Calculated properties

[PBEsol] CsK₂YbP₂O₈ (P3̄m1, no. 164), neutral ytterbium-on-potassium antisite, 28-atom cell: mean outward NN displacement Δr around the defect = -0.066 Å, largest atomic shift in the host crystal = 1.119 Å
[r²SCAN] Ni₂AuCu (I4̄m2, no. 119), neutral gold-on-nickel antisite (site 1 of 2), 32-atom cell: mean outward NN displacement Δr around the defect = 0.065 Å, largest atomic shift in the host crystal = 0.093 Å
[r²SCAN] Pb₇S₂Se₂Te₃ (P1̄, no. 2), neutral selenium-on-tellurium antisite (site 2 of 2), 28-atom cell: mean outward NN displacement Δr around the defect = -0.099 Å, largest atomic shift in the host crystal = 0.141 Å
[r²SCAN] Sc6C2PSe3 (P-1), neutral Sc vacancy (next to 2 C, 1 P and 3 Se), 36-atom cell: mean outward NN displacement Δr around the defect = 0.098 Å, largest atomic shift in the host crystal = 0.262 Å
[PBEsol] LuScCu₂O₂Se₂ (P4mm, no. 99), neutral copper monovacancy, 32-atom cell: mean outward NN displacement Δr around the defect = -0.058 Å, largest atomic shift in the host crystal = 0.072 Å
[r²SCAN] Y₂Hf₂N₃ (C2/m, no. 12), neutral nitrogen monovacancy (next to 3 Hf and 3 Y), 35-atom cell: mean outward NN displacement Δr around the defect = 0.070 Å, largest atomic shift in the host crystal = 0.102 Å
[r²SCAN] MgTi₂C (R3̄m, no. 166), neutral magnesium monovacancy, 28-atom cell: mean outward NN displacement Δr around the defect = -0.020 Å, largest atomic shift in the host crystal = 0.050 Å
[r²SCAN] YCu₃Ga₂ (P6₃/mmc, no. 194), neutral copper monovacancy (7-fold site), 36-atom cell: mean outward NN displacement Δr around the defect = -0.143 Å, largest atomic shift in the host crystal = 0.317 Å
[r²SCAN] Ba₂Cu₄SnGe₃ (P4̄m2, no. 115), neutral germanium monovacancy (4-fold site), 30-atom cell: mean outward NN displacement Δr around the defect = 0.216 Å, largest atomic shift in the host crystal = 0.243 Å
[HSE06] MgCdSTe (Pmm2), neutral S vacancy, 32-atom cell: mean outward NN displacement Δr around the defect = -0.136 Å, largest atomic shift in the host crystal = 0.718 Å
[r²SCAN] Lu₅Sn₃O (Fmmm, no. 69), neutral oxygen monovacancy, 36-atom cell: mean outward NN displacement Δr around the defect = -0.028 Å, largest atomic shift in the host crystal = 0.033 Å
[r²SCAN] HgZnSeTe (Pm), neutral Te vacancy (next to 2 Hg and 2 Zn), 24-atom cell: mean outward NN displacement Δr around the defect = -0.161 Å, largest atomic shift in the host crystal = 0.818 Å